DFT results

At the PBEsol+DMFT level, NbCo2B2 (space group Fmmm) shows a largest long-lived d-shell local moment in the paramagnetic state of 0.123 μB, a highest instantaneous on-site magnetic moment of the d electrons of 1.681 μB and an effective mass enhancement of 1.246.
At the PBEsol+DMFT level, AlMoPt6 (space group P4/mmm, no. 123) shows a largest long-lived d-shell local moment in the paramagnetic state of 0.424 μB, a highest instantaneous on-site magnetic moment of the d electrons of 1.840 μB and an effective mass enhancement of 1.143.
At the PBEsol+DMFT level, Nb4Si3GeS4 (space group I-42m) shows a largest long-lived d-shell local moment in the paramagnetic state of 0.097 μB, a highest instantaneous on-site magnetic moment of the d electrons of 1.689 μB and an effective mass enhancement of 1.088.
According to PBEsol+DMFT, Ta5NbC3 (space group P3m1, no. 156) has a largest long-lived d-shell local moment in the paramagnetic state of 0.037 μB, a highest instantaneous on-site magnetic moment of the d electrons of 1.679 μB and an effective mass enhancement of 1.015.
At the PBEsol+DMFT level, Co2C (space group Pnnm) shows a largest long-lived d-shell local moment in the paramagnetic state of 0.214 μB, a highest instantaneous on-site magnetic moment of the d electrons of 1.450 μB and an effective mass enhancement of 1.517.
According to PBEsol+DMFT, hexagonal PdTe (+1.2% [1-100] uniaxial strain) has a largest long-lived d-shell local moment in the paramagnetic state of 0.032 μB, a highest instantaneous on-site magnetic moment of the d electrons of 0.746 μB and an effective mass enhancement of 1.030.
At the PBEsol+DMFT level, YNi4Ge (space group Cmmm, no. 65) shows a largest long-lived d-shell local moment in the paramagnetic state of 0.074 μB, a highest instantaneous on-site magnetic moment of the d electrons of 1.009 μB and an effective mass enhancement of 1.346.
According to PBEsol+DMFT, LaNi2As2 (space group I4/mmm, no. 139) has a largest long-lived d-shell local moment in the paramagnetic state of 0.050 μB, a highest instantaneous on-site magnetic moment of the d electrons of 0.976 μB and an effective mass enhancement of 1.192.